Simulation summary

In₆P₂As₃Sb in P4̄m2 was studied in DFT-PBEsol, where its bulk modulus K equals 56 GPa.
Mg₃Ir₂Fe in P4/mmm was studied in MACE-MPA-0 (machine-learned potential) (remark: not the ground state), where its bulk modulus K equals 113 GPa.
Within DFT-PBEsol, LaPtBiO6 in P312 is found to have a bulk modulus K of 132 GPa.
Within SevenNet-0 (machine-learned potential), Zn₂Fe in Cmcm (remark: doubtful: it relaxed to a cell whose proportions differ from the given one's by over 8%) is found to have a bulk modulus K of 104 GPa.
Zr2Ge in I4/mcm was studied in HISS, where its bulk modulus K equals 136 GPa.
Within hybrid DFT (HSE06), ZnCu₃Sc₂ in P3̄m1 is found to have a bulk modulus K of 92 GPa.
Within PET-OMAD-S (machine-learned potential), In₃Mg in Pm3̄m is found to have a bulk modulus K of 44 GPa.
Within DFT-PBEsol, VZr₃P₄ in P3m1 is found to have a bulk modulus K of 152 GPa.
Within MACE-MPA-0 (machine-learned potential), Cu₃C in P6₃22 is found to have a bulk modulus K of 125 GPa.
CuAuRb₂Se₂ in C2/m was studied in DFT (LDA), where its bulk modulus K equals 24 GPa.
Cd₄SnSe₂Te₃ in R3m was studied in DFT (r2SCAN), where its bulk modulus K equals 57 GPa.
SnAlCaH in P3m1 was studied in DFT-PBEsol, where its bulk modulus K equals 46 GPa.
Ba3Mg2As4 in C2/m was studied in DFT-PBEsol, where its bulk modulus K equals 43 GPa.
TiVCN in P4mm was studied in MACE-MPA-0 (machine-learned potential), where its bulk modulus K equals 267 GPa.
Within hybrid DFT (HSE06), BePb3S4 in C2/m is found to have a bulk modulus K of 26 GPa.
RaSrMgMoO6 in F-43m was studied in PET-MAD-S 1.6 (machine-learned potential), where its bulk modulus K equals 125 GPa.
Within DFT-PBEsol, ordered Cu₃In₀.₅Al₀.₅ in P6̄m2 is found to have a bulk modulus K of 141 GPa.
Within PET-OMAD-S (machine-learned potential), cubic BaF₂ (initial structure: C2/m) is found to have a bulk modulus K of 64 GPa. Measurements on BaF2 (Fm-3m) find a bulk modulus of 57 GPa (cubic, 293 K, polycrystal average from single-crystal data).
Within DFT-PBEsol, IrRuMnNb in F4̄3m is found to have a bulk modulus K of 246 GPa.
Within DFT-PBEsol, Bi₂Mg₂NaCs in P4mm is found to have a bulk modulus K of 17 GPa.
Within MACE-MPA-0 (machine-learned potential), Sc3ZnGa3Ge2 in P-62m is found to have a bulk modulus K of 85 GPa.
NiPdFe₂Mn₂ in P2/m was studied in MACE-MPA-0 (machine-learned potential), where its bulk modulus K equals 100 GPa.
Within DFT (LDA), MoSiGe in P3₂12 is found to have a bulk modulus K of 205 GPa.
Within MACE-MPA-0 (machine-learned potential), GaTaMnC in P3̄m1 is found to have a bulk modulus K of 169 GPa.